Y2MgZn2 [Cmmm]; r²SCAN; unscreened free-carrier plasma energy ħω_p 4.12 eV; minimum unscreened plasma energy over polarizations 3.77 eV; lowest plasmon excitation energy 12.37 eV; negative of the ratio of the real to the imaginary part of the permittivity at 633 nm 0.42; total solar absorptance of an opaque surface 41 %; daylight transmittance of a 10 nm film 34 %
Au1 Bi1 La1 [#12]; r2SCAN+rVV10; La 5d orbital occupancy per atom 2.1; centroid of the occupied La 5d PDOS (E_F = 0) -2.71 eV; La 4f orbital occupancy per atom 0.2; centroid of the occupied La 4f PDOS (E_F = 0) -2.01 eV; Au 5d orbital occupancy per atom 9.6; centroid of the occupied Au 5d PDOS (E_F = 0) -4.96 eV